Computed values

At the level of a mean-field microkinetic model on rev-vdW-DF2 (worse than guessing on published processes), MoSi2 deposited by thermal ALD (MoBr4 pulse, then Si3H8 pulse) on Mo/Si-terminated tetragonal MoSi2(110) (doses: 10 Pa for 2 s then 100 Pa for 10 s, with 5 s purges) (remark: this model missed its lab check; growth from the precursor alone may be false; self-limited growth; the amount may depend on the film's assumed reach; the outcome rests on a by-product's vapour pressure, which is very unsure) shows a net Mo GPC at 400 °C of 17 atoms/nm² and a net Si GPC at 400 °C of 34 atoms/nm².
At the level of a mean-field microkinetic model on RPBE//rev-vdW-DF2 (worse than guessing on published processes), thermal ALD of Mo2N on Mo/N-terminated β-Mo2N(001) from Mo((CH3)3CN)2(N(CH3)2)2, then NH3, then H2 (doses: 10 Pa for 2 s then 100 Pa for 10 s then 100 Pa for 10 s, with 5 s purges) (remark: this model missed its lab check; the model lacks some of a nitride's states, so a lack of growth may be false; the model has no sink for the precursor's carbon, so any that stays limits growth; saturation is unsure, as dense layers rebuild the surface; no growth of Mo2N; that may be false, as this functional puts deposition too far uphill) shows a net Mo GPC at 400 °C of 0.00 atoms/nm² and a net N GPC at 400 °C of 0.00 atoms/nm².
At the level of a mean-field microkinetic model on r²SCAN+rVV10//rev-vdW-DF2 (worse than guessing on published processes), thermal ALD of Mo5Si3 on Si-terminated Mo5Si3(110) from MoF6, then SiH3N(CH3)2 (doses: 10 Pa for 2 s then 100 Pa for 10 s, with 5 s purges) (remark: this model missed its lab check; some by-products' volatility is assumed; saturation is unsure, as dense layers rebuild the surface; no growth of Mo5Si3, with solid C favoured; that may be false, as this functional puts deposition too far uphill; the amount may depend on the film's assumed reach) shows a net Mo GPC at 300 °C of 0.015 atoms/nm² and a net Si GPC at 300 °C of 0.031 atoms/nm².
At the level of a mean-field microkinetic model on optB88-vdW//rev-vdW-DF2 (worse than guessing on published processes), thermal ALD of Mo on Mo(110) from Mo(acac)3, then H2O (doses: 10 Pa for 2 s then 100 Pa for 10 s, with 5 s purges, acac: acetylacetonate) (remark: this model missed its lab check; the precursor already loosens a ligand as it lands; the model has no sink for the precursor's carbon, so any that stays limits growth; saturation is unsure, as dense layers rebuild the surface; no growth of Mo, with solid C favoured; that may be false, as this functional puts deposition too far uphill) shows a net Mo GPC at 300 °C of 0.021 atoms/nm².